With HSE06 on r2SCAN geometries, we obtain for an O atom (bonded to 2 In and 1 Ga at 1.84 to 2.14 Å) in amorphous In-Ga-Zn oxide (In:Ga:Zn = 4:1:1) (defect-free, quenched sample 7) (remark: such values missed their lab check; a learned potential made the glass) a ¹⁷O QCC (C_Q) of 5.59 MHz.
With LAK on r2SCAN geometries, we obtain for an O atom (bonded to 1 In and 2 Ga; 3.06 Å from the defect) at interstitial H (charge -1; as H on metal; nearest metals Ga at 1.8 Å, In at 2.1 Å, In at 2.4 Å, In at 3.3 Å and Ga at 3.5 Å) in amorphous In-Ga oxide (In:Ga = 1:2) (remark: such values missed their lab check; a learned potential made the glass; usually not the lowest form at this charge; includes a lasting rearrangement of the glass) a ¹⁷O QCC (C_Q) of 4.87 MHz.
Calculations on an O atom (bonded to 1 In, 1 Ga and 2 Zn; 3.35 Å from the defect) at an O vacancy (charge 0; the missing O was bonded to 1 In, 1 Ga and 1 Zn; nearest metals Ga at 1.6 Å, Zn at 1.6 Å, In at 1.9 Å, Ga at 3.5 Å and Ga at 3.6 Å) in amorphous InGaZnO4 (cooled at 3 K/ps) with r2SCAN (remark: such values missed their lab check; a learned potential made the glass) yield a ¹⁷O QCC (C_Q) of 2.59 MHz and an asymmetry ηQ of the quadrupole coupling tensor of 0.47.
With HSE06 on r2SCAN geometries, we obtain for an O atom (bonded to 2 In and 2 Zn at 1.97 to 2.23 Å) in amorphous 2:1:3 indium-gallium-zinc oxide (defect-free, quenched sample 5) (remark: such values missed their lab check; a learned potential made the glass; the sign means little, as η is near 1) a ¹⁷O QCC (C_Q) of -1.14 MHz.
Calculations on an O atom (bonded to 3 In and 1 Zn at 2.06 to 2.16 Å) in amorphous In-Zn oxide (In:Zn = 2:1) (defect-free, quenched sample 5) with r2SCAN (remark: such values missed their lab check; a learned potential made the glass) yield a ¹⁷O QCC (C_Q) of 2.08 MHz and an asymmetry ηQ of the quadrupole coupling tensor of 0.70.
Calculations on an O atom (bonded to 1 In and 2 Ga at 1.86 to 2.08 Å) in amorphous 2:1:2 indium-gallium-zinc oxide (defect-free, quenched sample 6) with HSE06 on r2SCAN geometries (remark: such values missed their lab check; a learned potential made the glass) yield a ¹⁷O QCC (C_Q) of 5.81 MHz.
Calculations on an O atom (bonded to 3 Ga; 2.82 Å from the defect) at an O vacancy holding two H (charge +2; as one H on metal and a hydroxyl; the missing O was bonded to 3 Ga; nearest metals Ga at 1.8 Å, Ga at 2.1 Å, Ga at 2.1 Å, Ga at 3.1 Å and Ga at 3.6 Å) in a-InGaO (In:Ga = 1:5) with LAK on r2SCAN geometries (remark: such values missed their lab check; a learned potential made the glass) yield a ¹⁷O QCC (C_Q) of 5.33 MHz.
With LAK on r2SCAN geometries, we obtain for an O atom (bonded to 1 In, 1 Ga and 1 Zn; 2.95 Å from the defect) at interstitial H (charge -1; as a hydroxyl; nearest metals Zn at 2.5 Å, Ga at 2.5 Å, Ga at 2.6 Å, Zn at 2.9 Å and Ga at 3.1 Å) in amorphous In-Ga-Zn oxide (In:Ga:Zn = 1:2:1) (remark: such values missed their lab check; a learned potential made the glass; it may ionize in a larger cell; metals trap two of the electrons, and in HSE06 such forms are almost never as stable as charge +1; includes a lasting rearrangement of the glass) a ¹⁷O QCC (C_Q) of -5.19 MHz.
Calculations on an O atom (bonded to 3 In; 3.06 Å from the defect) at an O vacancy holding one H (charge +1; as H on metal; the missing O was bonded to 4 In; nearest metals In at 2.3 Å, In at 2.4 Å, In at 2.5 Å, In at 2.6 Å and In at 3.5 Å) in In₂O₃ in the amorphous phase with r2SCAN (remark: such values missed their lab check; a learned potential made the glass) yield a ¹⁷O QCC (C_Q) of 4.81 MHz and an asymmetry ηQ of the quadrupole coupling tensor of 0.51.
With r2SCAN, we obtain for an O atom (bonded to 1 In, 1 Ga and 1 Zn; 2.88 Å from the defect) at an O vacancy holding two H (charge +2; as one H on metal and a hydroxyl; the missing O was bonded to 4 Zn; nearest metals Zn at 1.9 Å, Zn at 1.9 Å, Zn at 2.0 Å, Zn at 2.0 Å and Ga at 3.6 Å) in amorphous 5:1:6 indium-gallium-zinc oxide (remark: such values missed their lab check; a learned potential made the glass) a ¹⁷O QCC (C_Q) of 4.29 MHz and an asymmetry ηQ of the quadrupole coupling tensor of 0.19.
With r2SCAN, we obtain for an O atom (neighbours Ga at 1.83 Å (which has 3 O), Ga at 1.98 Å (5 O), Ga at 2.07 Å (5 O); 2.87 Å from the defect) at an O vacancy (charge 0; the missing O was bonded to 2 Ga and 1 Zn; nearest metals Ga at 1.5 Å, Ga at 1.6 Å, Zn at 1.6 Å, Zn at 3.7 Å and Ga at 3.8 Å) in a-GaZnO (Ga:Zn = 2:1) (remark: such values missed their lab check; a learned potential made the glass) a ¹⁷O QCC (C_Q) of 3.58 MHz and an asymmetry ηQ of the quadrupole coupling tensor of 0.54.
With r2SCAN, we obtain for an O atom (bonded to 4 Zn at 1.92 to 2.01 Å) in a-InZnO (In:Zn = 1:1) (defect-free, quenched sample 5) (remark: such values missed their lab check; a learned potential made the glass) a ¹⁷O QCC (C_Q) of -2.72 MHz and an asymmetry ηQ of the quadrupole coupling tensor of 0.57.
With HSE06 on r2SCAN geometries, we obtain for an O atom (bonded to 3 Ga at 1.85 to 1.93 Å) (the lower in coupling of 2 such) in Ga₂O₃ in the amorphous phase (defect-free, quenched sample 6) (remark: such values missed their lab check; a learned potential made the glass) a ¹⁷O QCC (C_Q) of 4.71 MHz.
Calculations on an O atom (bonded to 2 In and 1 Ga; 1.71 Å from the defect) at interstitial H (charge +1; as a hydroxyl; nearest metals In at 2.4 Å, In at 2.6 Å, Ga at 3.0 Å, In at 3.1 Å and In at 3.3 Å) in amorphous In-Ga-Zn oxide (In:Ga:Zn = 3:2:1) with r2SCAN (remark: such values missed their lab check; a learned potential made the glass) yield a ¹⁷O QCC (C_Q) of 1.54 MHz and an asymmetry ηQ of the quadrupole coupling tensor of 0.69.
With r2SCAN, we obtain for an O atom (bonded to 1 In, 2 Ga and 1 Zn at 1.97 to 2.23 Å) in amorphous 1:4:1 indium-gallium-zinc oxide (defect-free, quenched sample 3) (remark: such values missed their lab check; a learned potential made the glass) a ¹⁷O QCC (C_Q) of 1.74 MHz and an asymmetry ηQ of the quadrupole coupling tensor of 0.50.
Calculations on an O atom (bonded to 3 In; 2.67 Å from the defect) at an O vacancy with one H 2.4 Å away (charge -1; as H on metal; the missing O was bonded to 1 In and 3 Zn; the metals nearest to the vacant site are In at 1.7 Å, Zn at 1.8 Å, Zn at 2.0 Å, Zn at 2.3 Å and In at 3.3 Å) in amorphous In-Zn oxide (In:Zn = 1:3) with LAK on r2SCAN geometries (remark: such values missed their lab check; a learned potential made the glass; it may ionize in a larger cell; metals trap two of the electrons, and in HSE06 such forms are almost never as stable as charge +1) yield a ¹⁷O QCC (C_Q) of 4.58 MHz.